Calculated properties

Ag/ML-WSe2 (single adatom) at 1.5% biaxial tension; r²SCAN+rVV10; d_TS(ad–Se), shortest, lowest-barrier hop 2.79 Å; saddle-point height over the outermost atom of the clean surface, lowest-energy hopping path 2.22 Å; Bader charge at the transition state of the lowest-barrier hop 0.11 e; magnitude of the Hirshfeld atomic spin population N↑ − N↓ of the adatom at the easiest hop's saddle point 0.59 Bohr magnetons
atomic W on a single HfSe2 sheet (1T polytype, isolated adatom); r²SCAN+rVV10; nearest-neighbour distance to Se at the preferred adsorption site 2.43 Å; h_ad at the global-minimum site (zero at the clean surface's outermost atom) 0.57 Å; q_Bader at the most stable adsorption site 0.41 e; magnitude of the adatom's Hirshfeld magnetic moment (spin only) at the lowest-energy site 0.00 Bohr magnetons
a single Sn adatom on monolayer MoSe2; r²SCAN+rVV10; nearest-neighbour distance to Se at the preferred adsorption site 2.65 Å; h_ad at the global-minimum site (zero at the clean surface's outermost atom) 2.61 Å; q_Bader at the most stable adsorption site 0.25 e; magnitude of the adatom's Hirshfeld magnetic moment (spin only) at the lowest-energy site 1.35 Bohr magnetons